Co at the Σ13 (320)[001] STGB in fcc Cu, solute on the Cu site 1.7 Å away from the interface plane, boundary area of 0.69 nm² per solute atom / DFT-r2SCAN (remark: this method missed its lab check) / segregation energy from substitutional solution in bulk copper (negative when the solute is bound) 0.01 eV